DFT results

C5H10Cl3MoO2 (P-1)
functional: r2SCAN+rVV10
hole effective density of states (Nv) at room temperature: 7.3e+20 per cm³
spacing between the uppermost valence band and the next one of like spin: 0.01 eV
E_VBM − E_VBM(opposite spin): 1.43 eV

RuPt4 (I4/m)
functional: r²SCAN
intraband plasma frequency: 5.32 eV
square root of the mean-square Fermi velocity: 3.63 ×10⁵ m/s
λ × ρ0: 7.18 ×10⁻¹⁶ Ω m²
lowest Drude plasma frequency: 5.23 eV
largest principal value of ωp: 5.48 eV
ρ0λ along the best axis: 6.68 ×10⁻¹⁶ Ω m²

NbCaSr2O6 (No. 14)
functional: r²SCAN
net magnetization: 0.10 Bohr magnetons per atom

PtRh2MgB (No. 123)
functional: r²SCAN
minimum Pt–B interatomic distance: 2.05 Å
minimum Rh–B interatomic distance: 2.05 Å
minimum Mg–Pt interatomic distance: 2.89 Å

In2Rh5As (No. 55)
functional: r²SCAN
intraband plasma frequency: 2.46 eV
square root of the mean-square Fermi velocity: 2.13 ×10⁵ m/s
λ × ρ0: 19.3 ×10⁻¹⁶ Ω m²
lowest Drude plasma frequency: 2.00 eV
largest principal value of ωp: 3.12 eV
ρ0λ along the best axis: 12.7 ×10⁻¹⁶ Ω m²

LaZn2GaGe (P4/nmm)
functional: r²SCAN
shear elastic modulus: 46.8 GPa
elastic modulus: 118 GPa
Poisson's ratio: 0.26
theoretical density: 7.02 g/cm^3
modulus of hydrostatic compression: 81.3 GPa
universal elastic anisotropy index: 0.03

V2MnSe2S2 (No. 12)
functional: r2SCAN shifted to the HSE06 gap
n(0): 3.34
ε∞: 11.1
n(589 nm): 3.81
double refraction at long wavelengths: 0.467
double refraction for 589 nm light: 0.404
threshold energy for direct absorption of 1 per micrometer: 1.49 eV

Na3HPo (No. 221)
functional: r²SCAN
minimum Na–H interatomic distance: 2.40 Å
minimum Na–Po interatomic distance: 3.40 Å